optPBE-vdW gives a neutral In vacancy defect (VIn) (site 1 of 2) in rhombohedral CaIn2SnO6 (R3, no. 146) (30-atom cell, from the pure elements) (remark: doubtful: it includes the strain energy of another functional's geometry) a ΔE_f of 8.21 eV.
PBEsol gives a neutral Ga vacancy defect (VGa) in tetragonal CuGaBr4 (I-4, no. 82) (30-atom cell, from the pure elements) a ΔE_f of 4.27 eV.
PBEsol predicts that a neutral Ca vacancy defect (VCa) (site 1 of 3) in orthorhombic Ca5Pd2Ge (Fmmm, no. 69) (32-atom cell, from the pure elements) (remark: doubtful: a label or description may not fit the structure that was computed) has a ΔE_f of 1.27 eV.
rev-vdW-DF2 gives a neutral O vacancy defect (VO) (site 1 of 4) in monoclinic O2I (P2_1/c, no. 14) (24-atom cell, O-rich) (remark: doubtful: it includes the strain energy of another functional's geometry) a ΔE_f of 1.54 eV.
BEEF-vdW predicts that a neutral Ge vacancy defect (VGe) in tetragonal FeNi6Ge (P4/mmm, no. 123) (32-atom cell, from the pure elements) (remark: doubtful: it includes the strain energy of another functional's geometry) has a ΔE_f of 2.06 eV.
SCAN+rVV10 gives a neutral Si vacancy (next to 1 Mo, 2 Nb, 5 Si and 2 W) in NbWMo2Si8 (I4/mmm) (24-atom cell, from the pure elements) a ΔE_f of 3.10 eV.
r2SCAN+D4 gives a neutral H vacancy defect (VH) (site 2 of 2) in monoclinic LiH3O2 (C2/m, no. 12) (48-atom cell, from the pure elements) (remark: doubtful: it includes the strain energy of another functional's geometry) a ΔE_f of 3.08 eV.
r2SCAN+rVV10 predicts that a neutral S vacancy defect (VS) (site 4 of 7) in monoclinic ordered Hf0.75Zr0.25S1.75Se0.25 (Pm, no. 6) (24-atom cell, from the pure elements) has a ΔE_f of 4.63 eV.
PBEsol predicts that a neutral Sr interstitial (Sr_i) in orthorhombic Sr4RuFeO8 (Cmmm, no. 65) (28-atom cell, from the pure elements) (remark: doubtful) has a ΔE_f of 1.73 eV.
PET-OMAD-S (machine-learned potential) predicts that a neutral Si vacancy defect (VSi) (next to 4 Si) in a sheet of Si2Te (24-atom cell, Si-rich) has a ΔE_f of 2.11 eV.
HSE06 gives a neutral Hg vacancy defect (VHg) in tetragonal HgAl2Po4 (I-4, no. 82) (35-atom cell, from the pure elements) (remark: doubtful: it includes the strain energy of another functional's geometry) a ΔE_f of 1.71 eV.
PBEsol predicts that a neutral Ta vacancy defect (VTa) in tetragonal TaSn2 (I4/mcm, no. 140) (24-atom cell, Sn-rich) has a ΔE_f of 1.14 eV.
PET-MAD-S 1.6 (machine-learned potential) predicts that a neutral W vacancy defect (VW) (site 4 of 4) in triclinic TaW (P-1, no. 2) (32-atom cell, W-rich) has a ΔE_f of 3.84 eV.
r2SCAN gives a neutral I vacancy (site 3 of 3) in Rb4KI5 (Immm) (30-atom cell, from the pure elements) a ΔE_f of 4.01 eV.
r2SCAN gives a neutral Zn vacancy defect (VZn) (site 2 of 3) in tetragonal Pd4AuZn5 (P4/mmm, no. 123) (40-atom cell, from the pure elements) a ΔE_f of 1.00 eV.
PBEsol gives a neutral Cs vacancy in CsKMg2Sb2 (P4mm) (24-atom cell, from the pure elements) a ΔE_f of 1.96 eV.
PBEsol predicts that a neutral H vacancy defect (VH) (site 2 of 2) in tetragonal Cs2PdH4 (P4_2/mnm, no. 136) (28-atom cell, from the pure elements) has a ΔE_f of 1.26 eV.
PET-MAD-S 1.6 (machine-learned potential) predicts that a neutral Ge-on-Sn antisite (next to 3 Ge and 1 Sn) in SnSiGe2 (Pm) (32-atom cell, from the pure elements) has a ΔE_f of -0.11 eV.
HSE06 predicts that a neutral Sr vacancy (site 1 of 3) in Sr3TiRuO7 (I4mm) (48-atom cell, from the pure elements) (remark: doubtful: it includes the strain energy of another functional's geometry) has a ΔE_f of 5.23 eV.
PET-MAD-S 1.6 (machine-learned potential) predicts that a neutral C vacancy defect (VC) (site 6 of 7) in rhombohedral Sn2Si6C7Ge (R3m, no. 160) (48-atom cell, from the pure elements) has a ΔE_f of 4.36 eV.
r2SCAN gives a neutral Cu vacancy defect (VCu) in monoclinic AuCu4 (C2/m, no. 12) (30-atom cell, Au-rich) a ΔE_f of 0.85 eV.
r2SCAN+D4 gives a neutral In-on-Al antisite in InAlSe3 (Cmc21) (30-atom cell, from the pure elements) (remark: doubtful: it includes the strain energy of another functional's geometry) a ΔE_f of 0.88 eV.
PET-MAD-S 1.6 (machine-learned potential) predicts that a neutral C-on-N antisite in Y6C2N (C2/m) (36-atom cell, from the pure elements) has a ΔE_f of 2.58 eV.
HSE06 predicts that a neutral Zn interstitial (Zn_i) in tetragonal La5Zn3 (P4/mmm, no. 123) (32-atom cell, Zn-rich) (remark: doubtful: it includes the strain energy of another functional's geometry) has a ΔE_f of 0.91 eV.